Calculated properties

| Compound | System | Functional | Remark | Result |
|---|---|---|---|---|
| hydroxylated monoclinic HfO2(-111) slab carrying 2.3 bridging and 2.3 terminal OH groups per square nanometer | band of the antisymmetric S-O stretch of O bonded to Hf and S (one mode per cell) at the reacting site after the step OH* + MeSO3H → O3SMe* + H2O, computational cell 1.3 nm² in area | rev-vdW-DF2 | such values missed their lab check in r2SCAN+rVV10; the product may have lower forms | band position (harmonic approximation) 1062 1/cm |
| bare tungsten (110) substrate | band of the rock of CH3 bonded to C (4 modes per cell) at the reacting site after the step Ru(dmbd)(CO)3 → Ru(dmbd)(CO)2* + CO* (dmbd = 2,3-dimethylbutadiene), computational cell 1.1 nm² in area | r²SCAN+rVV10 | the product may have lower forms | relative contribution of the named vibration to the band 66 % |
| diamond (C) | magnesium–hydrogen defect pair (Mg_C–H_i), total spin moment of 2 μB in the +1 charge state and 1 μB in the 0 charge state | HISS | such values missed their lab check | vertical emission energy for radiative electron capture at charge state +1 4.37 eV; optical ionization energy (vertical) for electron detrapping from charge 0 4.82 eV; vertical optical emission energy, defect to valence band, charge 0 before capture 1.20 eV; optical ionization energy (vertical) for hole detrapping from charge +1 1.65 eV |
| La-doped layered hexagonal Zn0.67Mg0.33O with charge-compensating cation vacancies (La on 8.33%, vacancies on 4.17% of cation sites), layers held flat | fully relaxed Zn26Mg16La4O48 supercell, one special quasi-random structure | DFT (LDA) | not checked against measurements | lattice parameter a 3.478 Å; lattice constant c 4.339 Å |
| β-Si3N4(0001) with 6.0 NH2 and 6.0 NH per nm² | reaction N-H* + Ni(acac)2 → N-Ni(acac)* + Hacac (first ligand exchange), 1.50 nm² cell | HSE06-D3(BJ)//r²SCAN+rVV10 | not checked against measurements | pre-reaction adsorption energy, negative when bound -1.61 eV; reaction energy from separated reactants to separated products 0.64 eV; energy change from the separated reactants to the separated products, at the energetically preferred site found -0.37 eV; reaction energy from separated reactants to adsorbed products, before desorption -0.20 eV; desorption energy of the volatile product 0.83 eV |
| aqueous conversion of [Cu(C4H5NO4)(H2O)2] (square pyramidal, doublet, ligand bound by 1 amine N and 2 carboxyl O) to [Cu(C4H5NO4)(H2O)3] (square pyramidal, doublet, ligand bound by 1 amine N and 1 carboxyl O) | balanced by liquid water; ligand, in any protonation state: L-aspartate | ωB97M-V/SMD//B3LYP-D4 with 12 explicit outer waters and a learned potential's vibrations | not checked against measurements; unsure by about 10 kJ/mol | standard ΔG at 25 °C 7.0 kJ/mol |
| hcp Ru (10-13)[1-210] symmetrical tilt grain boundary containing Sn | sitting substitutionally on Ru positions, solute excess counted as 4.5 solute atoms per nm² | LAK + Landauer transport | the same calculation in r2SCAN missed its lab check on pure metals' clean boundaries; may not be converged | segregation-induced change in GB specific resistance 0.348 fΩ m²; AR 0.666 fΩ m²; mean probability of electron backscattering at the interface 54.1 %; area-normalized Landauer conductance 0.8116 ×10¹⁵ S/m² |
| Pca2₁ Hf0.75Zr0.25O2 with 6.25% Sr on cation sites, compensated by vacancies on 3.12% of O sites | stress-free, one Hf23Zr7Sr2O62 SQS, most favourable unconstrained ferroelectric reversal path identified in a cell of 32 f.u. | r²SCAN+rVV10 | - | volume per cation site at the transition state 33.46 Å^3; calculated band-gap energy (at the transition state) 4.28 eV |